First-principles data

We ran r2SCAN+rVV10 on TaSe3 (10-1) grown on MnBi (10-11) and found that its W_sep is 1.01 J/m², its shortest interfacial contact distance is 2.39 angstrom and its work function difference (film minus the substrate) is 1.72 eV.